Formula & Space group & System & Method & Mean outward relaxation of the nearest neighbours around the defect [Å] & Maximum host-atom displacement [Å] \\
\hline
In$_2$GaAlO$_6$ & R3 & neutral In vacancy ($\mathrm{V_{In}}$) (site 1 of 2), periodic cell with 40 atoms & DFT-PBE & 0.141 & 0.332 \\
CsK$_2$RbI$_2$Br$_2$ & I$\bar{4}$m2 & neutral Cs-on-K antisite ($\mathrm{Cs_{K}}$) (next to 2 Br and 4 I), periodic cell with 32 atoms & DFT-PBE & 0.150 & 0.173 \\